crystal & space group & case & theory & remark & result \\
\hline
In2Ga4As3Sb3 & P3m1 & - & DFT-PBEsol & - & volume 27.4 Å3/atom \\
AlW2Mo5 & I4/mmm & - & DFT-r2SCAN & - & calculated density 11.66 g/cm³; avg. NN distance rNN 2.699 Å; a-axis lattice constant 4.454 Å; unit cell dimension c 12.56 Å; average distance from the Al site to its 8 nearest neighbors 2.745 Å \\
CuAuCdSnTe4 & I-4 & - & DFT-PBEsol & without LO-TO splitting & maximum zone-center phonon frequency (no LO-TO splitting) 178 cm-1 \\
CaCu4In & F-43m & - & DFT-r2SCAN & - & average DOS within approximately ±0.2 eV of the Fermi level 0.453 states/eV per atom \\
rock-salt YN & Fm-3m & +1% biaxial strain in the (001) plane & DFT-r2SCAN & - & lowest Γ-point phonon frequency excluding acoustic modes (imaginary reported as negative) 163.5 cm-1 \\
Na2Pt2P2S7O & Cm & - & WC & - & formation energy per atom -0.76 eV/atom \\
W4Mo & Fmmm & +0.8% uniaxial strain along [010] & PET-OMAD-S (machine-learned potential) & - & volume 15.7 Å3/atom \\
Ta2Pb & I4/mmm & - & DFT-PBEsol & without LO-TO splitting & maximum zone-center phonon frequency (no LO-TO splitting) 162 cm-1 \\